Computed values

We ran ωB97M-V//ωB97X-D3(BJ) on the gas-phase dissociative electron attachment e⁻ + MoEtCl3 → MoEtCl2 + Cl⁻ (remark: not checked against measurements) and found that its 0 K thermochemical threshold energy is 0.12 eV.